DFT results

formula & space group & case & theory & result \\
\hline
ZnCuSn2O6 & R3 & - & rMS-RPBEl & net magnetic moment μ 0.10 μ_B/atom \\
trigonal Ba$_{3}$SrGe$_{2}$O$_{6}$ & P-3m1, No. 164 & +2% equibiaxial strain in (10-10), other strain components zero & optB86b-vdW & calculated lowest direct bandgap 2.239 eV \\